Simulation summary

gas-phase dissociative electron attachment e⁻ + SiCl2(NMe2) → SiCl(NMe2) + Cl⁻ | PBE0-D3(BJ)//ωB97X-D3(BJ) (remark: not checked against measurements) | thermodynamic threshold energy at 0 K: -0.69 eV
slab model of the orthorhombic Pca21 ZrO2 (111) surface (free-standing, 8 cation layers), c-axis polarization, per 46 Å² cell: 1 extra OH⁻ on the positive side, 1 extra H⁺ on the negative side | r2SCAN+rVV10 (remark: not checked against measurements) | mean bond distance to the cations for 2-coordinate OH on the positively polarised face: 2.27 Å | mean Bader charge on OH bonded to 2 cations at the positive polar face: -0.70 e